Computed values

At the r2SCAN level, an In atom (bonded to 6 O; to 5 O without the defect; 3.92 Å from the defect) at an O vacancy holding one H (charge -1; as H on metal; the missing O was bonded to 4 In; nearest metals In at 1.6 Å, In at 2.0 Å, In at 2.3 Å, In at 2.7 Å and In at 3.8 Å) in amorphous In-Ga-Zn oxide (In:Ga:Zn = 4:1:1) (remark: not checked against measurements; a learned potential made the glass; it may ionize in a larger cell; metals trap two of the electrons, and in HSE06 such forms are almost never as stable as charge +1; without the cell's charged background, about 0.2 eV higher per unit of positive charge; with the core hole its sign may differ) shows an initial-state In 1s binding-energy shift (relative to its element's mean in the defect-free film) of 0.01 eV and an initial-state In 1s binding-energy shift (relative to the same atom without the defect) of -0.09 eV.

At the r2SCAN level, an In atom (bonded to 5 O; 2.55 Å from the defect) at interstitial H (charge -1; as a hydroxyl; nearest metals In at 2.4 Å, In at 2.5 Å, Zn at 2.6 Å, In at 2.7 Å and In at 2.8 Å) in In-Zn-O in the amorphous phase (In:Zn at. ratio 2:1) (remark: not checked against measurements; a learned potential made the glass; it may ionize in a larger cell; metals trap two of the electrons, and in HSE06 such forms are almost never as stable as charge +1; includes a lasting rearrangement of the glass; without the cell's charged background, about 0.2 eV higher per unit of positive charge; with the core hole its sign may differ) shows an initial-state In 1s binding-energy shift (relative to its element's mean in the defect-free film) of 0.35 eV and an initial-state In 1s binding-energy shift (relative to the same atom without the defect) of 0.05 eV.

At the r2SCAN level, an In atom (bonded to 5 O; 2.50 Å from the defect) at interstitial H (charge -1; as a hydroxyl; nearest metals In at 2.4 Å, Zn at 2.4 Å, In at 2.5 Å, Ga at 2.6 Å and In at 3.1 Å) in amorphous phase of In-Ga-Zn-O with 3:2:1 cation stoichiometry (remark: not checked against measurements; a learned potential made the glass; metals trap two of the electrons, and in HSE06 such forms are almost never as stable as charge +1; without the cell's charged background, about 0.2 eV higher per unit of positive charge; with the core hole its sign may differ) shows an initial-state In 1s binding-energy shift (relative to its element's mean in the defect-free film) of 0.00 eV and an initial-state In 1s binding-energy shift (relative to the same atom without the defect) of 0.40 eV.

According to r2SCAN, an In atom (bonded to 5 O; to 4 O without the defect; 3.22 Å from the defect) at an O vacancy (charge +2; the missing O was bonded to 1 In and 3 Zn; nearest metals Zn at 1.6 Å, Zn at 2.2 Å, Zn at 2.2 Å, In at 3.2 Å and In at 3.3 Å) in In-Zn-O in the amorphous phase (In:Zn at. ratio 1:2) (remark: not checked against measurements; a learned potential made the glass; includes a lasting rearrangement of the glass; without the cell's charged background, about 0.2 eV higher per unit of positive charge; with the core hole its sign may differ) has an initial-state In 1s binding-energy shift (relative to its element's mean in the defect-free film) of 0.23 eV and an initial-state In 1s binding-energy shift (relative to the same atom without the defect) of -0.17 eV.